DFT results

| Formula | Symmetry | Method | Reflectance (450 nm) [%] | Reflectance (550 nm) [%] | Reflectance (633 nm) [%] | Reflectance (650 nm) [%] |
|---|---|---|---|---|---|---|
| SrYSi₃ | Cmcm | r2SCAN meta-GGA | 38 | 35 | 46 | 49 |
| CaAu7Ga2Sn2 | Cmmm | r2SCAN meta-GGA | 73 | 73 | 74 | 74 |
| LaRhAu | P2₁/c | r2SCAN meta-GGA | 48 | 51 | 52 | 52 |
| Ca₁₀Sn₆F | I4̄2m | r2SCAN meta-GGA | 51 | 53 | 49 | 48 |
| Pd₄InSn | C2/m | r2SCAN meta-GGA | 43 | 54 | 61 | 63 |
| Ca2Sc4Bi3O2 | I4/mmm | r2SCAN meta-GGA | 36 | 30 | 27 | 26 |
| NbMo₇ | P4/mmm | r2SCAN meta-GGA | 60 | 59 | 61 | 62 |
| LaMn₄P₁₂ | Im3̄ | r2SCAN meta-GGA | 48 | 48 | 43 | 43 |
| LiCu₂Si | Fm3̄m | r2SCAN meta-GGA | 41 | 15 | 64 | 76 |
| CaYCu₂Si₂ | P3̄m1 | r2SCAN meta-GGA | 42 | 58 | 65 | 65 |
| Mg₂Zn₃Al₂ | C2/m | r2SCAN meta-GGA | 87 | 85 | 78 | 78 |
| ScIr₂Ga | Fm3̄m | r2SCAN meta-GGA | 37 | 59 | 57 | 57 |
| Ti₅Ru₃ | P4/mmm | r2SCAN meta-GGA | 60 | 58 | 58 | 57 |
| SrNi₆Sn₆ | Immm | r2SCAN meta-GGA | 47 | 47 | 49 | 49 |
| Ca₆CuSb₂ | P6̄2m | r²SCAN+rVV10 | 32 | 24 | 45 | 45 |
| CrCo₇ | P6̄m2 | r2SCAN meta-GGA | 69 | 69 | 68 | 67 |
| Ca₄In₃Si | Pmm2 | r2SCAN meta-GGA | 44 | 53 | 53 | 54 |
| LaMgPdSi2 | I-4m2 | r2SCAN meta-GGA | 44 | 45 | 45 | 46 |
| Ba₂RhHfO₆ | Fm3̄m | r2SCAN meta-GGA | 16 | 15 | 18 | 17 |
| Ta₂NbGe₆ | C222 | r2SCAN meta-GGA | 56 | 58 | 56 | 55 |
| AuBi₂ | P3̄m1 | r²SCAN+rVV10 | 83 | 84 | 80 | 81 |
| CaZn5 | Cmcm | r2SCAN meta-GGA | 63 | 63 | 60 | 58 |
| Ba₂Pd₄Ge₃Sb | P4̄m2 | r2SCAN meta-GGA | 34 | 59 | 63 | 63 |
| MnFeSi | P6̄2m | r2SCAN meta-GGA | 55 | 56 | 57 | 57 |
| DyNiIn2 | Cmcm | r2SCAN meta-GGA | 46 | 52 | 53 | 54 |
| MgPt₂Cu | Cmmm | r2SCAN meta-GGA | 57 | 56 | 56 | 57 |
| Sc₂Mg₃Cu₄ | P3̄m1 | r2SCAN meta-GGA | 44 | 51 | 62 | 63 |
| Hg₄Te₃S | P4̄m2 | r²SCAN+rVV10 | 32 | 34 | 37 | 38 |
| TiTaC | C2/m | r2SCAN meta-GGA | 44 | 45 | 46 | 47 |
| TmScIn₂Te₄ | P2/m | r²SCAN+rVV10 | 47 | 42 | 39 | 39 |
| Sc2Ni3P4 | P-4m2 | r2SCAN meta-GGA | 47 | 49 | 49 | 49 |
| Ac₂Au₃Al₄Sn | P4̄m2 | r2SCAN meta-GGA | 52 | 52 | 52 | 53 |